- tetragonal RhPd₈ (I4/mmm), (110) slab, 11.6 Å thick film: HSE06 hybrid DFT vacuum work function 5.1 eV